Computed values

ZrTaMn [Imma] | DFT-r2SCAN | absolute local spin moment on Mn including SOC: 2.94 μB
AgFe2GaTe4 [I-42m] | r2SCAN+rVV10 | absolute local spin moment on Fe including SOC: 3.26 μB